First-principles data

With r2SCAN, we obtain for monoclinic Y4Co4Ga (C2/m) a density of electronic states g(E) within roughly 0.2 eV on either side of the Fermi level of 0.946 states/eV per atom, a polycrystalline shear modulus in the Voigt-Reuss-Hill approximation of 27.91 GPa, a Young's modulus E in the Hill approximation of 75.63 GPa, a polycrystalline Poisson's ratio ν (Hill average) of 0.355, a longitudinal acoustic velocity (polycrystalline average) of 4.389 km s⁻¹ and a polycrystalline transverse sound velocity of 2.082 km s⁻¹.